Computed values

Formula, System, Theory, Remark, Barrier to migrate 10 Å from its lowest site [eV]
"Ni interstitial in hydrogenated amorphous silicon carbonitride (a-SiCN:H, 39 at.% H)", "charge state 0, averaged over cells", r2SCAN+rVV10 on r2SCAN geometries, not checked against measurements; the glass is a bond-switching model, 1.80
Ir interstitial in a-Sc₂O₃, "charge state +1, averaged over cells", r²SCAN, not checked against measurements; a learned potential made the glass; a saddle is unconfirmed; a lower path may be missing, 3.60
an extra Mo atom in amorphous Al2SiO5, "charge 0, mean over cells", r²SCAN, "not checked against measurements; a learned potential made the glass; an electronic state is unsure; may be too low, as a lower state was found; a lower path may be missing", 2.27
an extra Co atom in amorphous Sc2O3, "charge +2, mean over cells", DD-PBE0 on r2SCAN geometries, not checked against measurements; a learned potential made the glass, 1.88
an extra Ir atom in amorphous CaMgSi2O6, "charge 0, mean over cells", PBEsol on r2SCAN geometries, not checked against measurements; a learned potential made the glass, 2.36
Ir dissolved interstitially in amorphous silicon nitride SiN:H with 20% H, "charge state +1, averaged over cells", r2SCAN+rVV10 on r2SCAN geometries, not checked against measurements; the glass is a bond-switching model; a lower path may be missing, 4.24
"an extra Ni atom in amorphous SiO2 of ordinary density, built by bond switching", "charge +1, mean over cells", PBEsol on r2SCAN geometries, not checked against measurements; the glass is a bond-switching model, 0.82
Mo interstitial in a-Ta₂O₅, "charge state +5, averaged over cells", DD-PBE0 on r2SCAN geometries, not checked against measurements; a learned potential made the glass; a lower path may be missing; a saddle is unconfirmed, 3.31
"extra silver atom in a bond-switched, ordinary-density glassy SiO₂ model", "charge state 0, averaged over cells", r2SCAN+rVV10 on r2SCAN geometries, not checked against measurements; the glass is a bond-switching model; a lower path may be missing, 0.66
extra Ni atom in methyl-doped organosilicate glass (SiCOH) at one CH3 to three Si, "charge state +1, averaged over cells", HSE06 on r2SCAN geometries, not checked against measurements; the glass is a bond-switching model; a saddle is unconfirmed; a lower path may be missing, 0.76
Co interstitial in a-TeO₂, "charge state +2, averaged over cells", DD-PBE0 on r2SCAN geometries, not checked against measurements; a learned potential made the glass, 1.60
"extra cobalt atom in a bond-switched, ordinary-density glassy SiO₂ model", "charge state +1, averaged over cells", DD-PBE0 on r2SCAN geometries, not checked against measurements; the glass is a bond-switching model, 0.86
single Mn impurity in carbon-doped silicon oxide (SiCOH) with 25% CH₂ bridging, "charge state +1, averaged over cells", r²SCAN, not checked against measurements; the glass is a bond-switching model; an electronic state is unsure; a lower path may be missing, 0.87
single Ir impurity in carbon-doped silicon oxide (SiCOH) with 25% CH₂ bridging, "charge state 0, averaged over cells", r2SCAN+rVV10 on r2SCAN geometries, not checked against measurements; the glass is a bond-switching model; a saddle is unconfirmed; a lower path may be missing, 3.30
an extra Ca atom in amorphous Al3O3N, "charge +2, mean over cells", r²SCAN, "not checked against measurements; a learned potential made the glass; the glass settles at the lowest site, which raises the barrier", 3.03
an extra Co atom in amorphous AlN, "charge 0, mean over cells", r²SCAN, not checked against measurements; a learned potential made the glass; a lower path may be missing, 2.63
Mg interstitial in a-ZrO₂, "charge state +2, averaged over cells", r2SCAN+rVV10 on r2SCAN geometries, not checked against measurements; a learned potential made the glass, 3.20
Ir interstitial in a-TiSi₂O₆, "charge state 0, averaged over cells", r2SCAN+rVV10 on r2SCAN geometries, not checked against measurements; a learned potential made the glass, 1.84
an extra Ru atom in amorphous SrTiO3, "charge +2, mean over cells", r2SCAN+rVV10 on r2SCAN geometries, not checked against measurements; a learned potential made the glass; a lower path may be missing, 3.04
ruthenium interstitial in amorphous SiBCN with 8% hydrogen, "charge state +1, averaged over cells", HSE06 on r2SCAN geometries, not checked against measurements; the glass is a bond-switching model; charge or spin leaves the guest in some cells; an electronic state is unsure; the guest binds to a flaw of the glass in some cells; a lower path may be missing, 2.36
Ni interstitial in a-Si₄O₅N₂, "charge state 0, averaged over cells", r2SCAN+rVV10 on r2SCAN geometries, not checked against measurements; a learned potential made the glass; a saddle is unconfirmed, 2.61
Ni interstitial in a-Zr₂Al₂O₇, "charge state 0, averaged over cells", PBEsol on r2SCAN geometries, not checked against measurements; a learned potential made the glass; charge or spin leaves the guest in some cells; an electronic state is unsure, 1.66